{"compound": "Mo2 Pt6 Rh1", "space_group": "C2/m", "method": "r2SCAN", "avg. Im ε_inter for λ from 800 to 2500 nm": 71}
{"compound": "Ge2 Ir2 Pr1", "space_group": "P4/nmm", "method": "r2SCAN", "avg. Im ε_inter for λ from 800 to 2500 nm": 32}
{"compound": "B1 Pd2 Rh1 Y1", "space_group": "P4/mmm", "method": "r2SCAN", "avg. Im ε_inter for λ from 800 to 2500 nm": 16}
{"compound": "BaNb4O6", "space_group": "P4/mmm", "method": "r2SCAN", "avg. Im ε_inter for λ from 800 to 2500 nm": 7.4}
{"compound": "Au1 Pd3 Zn4", "space_group": "P4/mmm", "method": "r2SCAN", "avg. Im ε_inter for λ from 800 to 2500 nm": 27}
{"compound": "Ir1 Pd1 Ru1", "space_group": "P3m1", "method": "r2SCAN", "avg. Im ε_inter for λ from 800 to 2500 nm": 99}
{"compound": "NbIrZn", "space_group": "Cmcm", "method": "r2SCAN", "avg. Im ε_inter for λ from 800 to 2500 nm": 27}
{"compound": "Au9 Ca2 Sn1", "space_group": "R-3m", "method": "r2SCAN", "avg. Im ε_inter for λ from 800 to 2500 nm": 54}
{"compound": "Al2 Si1 Zr1", "space_group": "I-4m2", "method": "r2SCAN", "avg. Im ε_inter for λ from 800 to 2500 nm": 25}
{"compound": "Ba3 Rh7 Si2", "space_group": "R-3m", "method": "r2SCAN", "avg. Im ε_inter for λ from 800 to 2500 nm": 45}
{"compound": "Ag1 Pt5", "space_group": "P4/mmm", "method": "r2SCAN", "avg. Im ε_inter for λ from 800 to 2500 nm": 66}
{"compound": "Pd5Zn2As", "space_group": "Pbam", "method": "r2SCAN", "avg. Im ε_inter for λ from 800 to 2500 nm": 47}
{"compound": "In1 Te2 Zr1", "space_group": "P-3m1", "method": "r2SCAN+rVV10", "avg. Im ε_inter for λ from 800 to 2500 nm": 11}
{"compound": "Mg1 Ru1 Sc1", "space_group": "Cmcm", "method": "r2SCAN", "avg. Im ε_inter for λ from 800 to 2500 nm": 29}
{"compound": "ZrGeAs", "space_group": "Pnma", "method": "r2SCAN", "avg. Im ε_inter for λ from 800 to 2500 nm": 20}
{"compound": "YPdCu2Ga4", "space_group": "R-3m", "method": "r2SCAN", "avg. Im ε_inter for λ from 800 to 2500 nm": 31}